Computed values

compound, symmetry, system, theory, remark, surface energy γ [J/m2]
cubic Hg₃Te₂I₂, "I2₁3, No. 199", (411) surface plane, r2SCAN+rVV10, perhaps lowered by a distortion, 0.3
tetragonal Ga₄GeN₅, "I-4, No. 82", (120) surface plane, r2SCAN+rVV10, -, 1.1
W2ReC3, P-62c, (11-22) surface, PBEsol, -, 4.0
Ca3PtP2, Pnma, (101) surface, r2SCAN, -, 0.7
orthorhombic In₅AsP₄, "Cmc2₁, No. 36", (010) surface plane, r2SCAN+rVV10, -, 0.7
Li3PS4, I-42m, (112) surface, r2SCAN, -, 0.4
tetragonal AlFeN₂, "P-4m2, No. 115", (102) surface plane, r2SCAN, may be polar, 2.3
trigonal TlGe₂Te₃, "P-31m, No. 162", (10-11) surface plane, r2SCAN+rVV10, -, 0.3
trigonal TcMo, "P-3m1, No. 164", (10-12) surface plane, r2SCAN+rVV10, -, 3.2
monoclinic VO₂F, "Cc, No. 9", (110) surface plane, r2SCAN, may be polar, 0.3
hexagonal AgCuBa, "P-6m2, No. 187", (0001) surface plane, r2SCAN, -, 0.8
LiHf3N4, Pm-3m, (110) surface, r2SCAN, -, 1.8
orthorhombic MoTi₂Si, "Ama2, No. 40", (101) surface plane, r2SCAN, -, 2.0
Gd2Ta2O5N2, I4122, (213) surface, r2SCAN, -, 1.4
orthorhombic MnGe₃O₈, "Immm, No. 71", (100) surface plane, r2SCAN, -, 1.2
Sn2SbTe3, P-3m1, (01-12) surface, r2SCAN, -, 0.1
CS2, Cmce, (100) surface, r2SCAN+rVV10, -, 0.1
hexagonal KF, "P6₃/mmc, No. 194", (10-10) surface plane, r2SCAN, -, 0.4
cubic Tl₂SiF₆, "Fm-3m, No. 225", (110) surface plane, r2SCAN+rVV10, -, 0.2
pyrite IrO₂, -, (210) surface plane, r2SCAN, -, 2.2
orthorhombic Cu₃TaPo₄, "Fmm2, No. 42", (012) surface plane, r2SCAN, may be polar, 0.3
monoclinic Bi₃S₄Br, "C2/m, No. 12", (20-1) surface plane, r2SCAN, perhaps lowered by a distortion, 0.1
rhombohedral AlSbB₂O₆, "R-3, No. 148", (10-14) surface plane, r2SCAN+rVV10, -, 0.5
cubic Ta₃Sb, "Pm-3n, No. 223", (211) surface plane, PBEsol, -, 2.2
orthorhombic La₂Ca₃C₁₀, "Immm, No. 71", (150) surface plane, r2SCAN, -, 0.5
tetragonal Al₃Tc₃Hf₂Sc₄, "P4/mmm, No. 123", (001) surface plane, r2SCAN, -, 1.4
monoclinic WSr₃O₆, "P2₁/c, No. 14", (010) surface plane, r2SCAN, perhaps lowered by a distortion, 1.0
SrHfSe3, P63/mmc, (20-21) surface, r2SCAN+rVV10, perhaps lowered by a distortion, 0.3
trigonal GeBrCl, "P3m1, No. 156", (01-13) surface plane, r2SCAN, -, 0.0
DyCo2B2, I4/mmm, "(103) surface, no spin", r2SCAN, -, 2.2
orthorhombic MgLaSb₂, "Pbcm, No. 57", (010) surface plane, r2SCAN+rVV10, -, 0.7
tetragonal Al₃GaAs₄, "P-4m2, No. 115", (100) surface plane, r2SCAN, -, 0.8